Calculated properties

surface reaction CH3CHCH_ads → CH3CHC_ads + H_ads on CoAl(110), Al/Co termination by rev-vdW-DF2 (remark: not checked against measurements) => ΔE_rxn (species adsorbed separately) -0.48 eV